DFT results

With r²SCAN+rVV10, we obtain for a rearranged form of bare C54-TiSi2(001), after adsorbing 3.8 H per nm² (lateral cell area of 1.57 nm²) (remark: from a provisional projection) a mean ICOHP of the intact back bonds to Si, Ti before the modification (surface Si bonded to 1 H of the added atoms) of -2.79 eV and a mean ICOHP of the intact back bonds to Si, Ti after the modification (surface Si bonded to 1 H of the added atoms) of -2.63 eV.